LaCuSn in P63/mmc, crystal structure from r2SCAN; LAK + Boltzmann transport with a constant mean free path (remark: not checked against measurements); transverse orbital magnetoresistance Δρ/ρ (averaged over three axes, with field times mean free path at 100 T nm) 2.6 %; transverse orbital magnetoresistance Δρ/ρ (averaged over three axes, with field times mean free path at 1000 T nm) 90 %; longitudinal orbital magnetoresistance Δρ/ρ (averaged over three axes, with field times mean free path at 100 T nm) 0.40 %; longitudinal orbital magnetoresistance Δρ/ρ (averaged over three axes, with field times mean free path at 1000 T nm) 8.2 %